First-principles data

DSH predicts that AlGaS2Se [Cc] has a calculated E_g of 4.3 eV.
HISS predicts that the BaMnAs2O8(100) surface [C2/m] (8.1 Å slab) (remark: not the ground state) has a calculated E_g of 2.7 eV.